Simulation summary

ZnSiAs2 (zinc silicon arsenide) (space group R3m), pressure: 1.5 GPa / DFT (r2SCAN) / relative volume variation: -2.016 %
Nb4Ta3Zr (space group P4/mmm) / DFT (PBEsol) / elastic constant C33: 238.5 GPa / elastic constant C44: 35.21 GPa / Poisson's ratio νH in the Hill approximation: 0.394 / longitudinal sound velocity vl (polycrystalline): 4.433 km/s / speed of sound (shear waves, polycrystal): 1.854 km/s / ΘD (elastic): 238.1 K
Fe2CoPtNi2 (space group P4mm), -2.4% biaxial strain in the (110) plane / r²SCAN+rVV10 / net magnetization: 1.60 μB per atom
Al3GaO4 (space group P1), +1.2% [001] uniaxial strain / DFT (r2SCAN) / static dielectric constant: 6.7
3R-WS2 (space group R3m), -1.6% uniaxial strain along [1-100] / GFN1-xTB (tight binding) (remark: doubtful: it relaxed to a cell whose proportions differ from the given one's by over 8%) / lowest ω_opt(Γ) (< 0 if imaginary): 309.6 cm-1
AgF6KZr (space group P312) / DFT (r2SCAN) (remark: doubtful: two programs disagree under PBEsol) / lattice constant c: 5.213 Å
CuSTeY (space group R-3m) / DFT (r2SCAN) (remark: without LO-TO splitting) / highest phonon wavenumber at q = 0 (without LO–TO splitting): 299 cm-1
hexagonal close-packed rhodium, pressure: 8 GPa / DFT (r2SCAN) (remark: doubtful) / Fermi-surface average of vF: 4.058 10⁵ m/s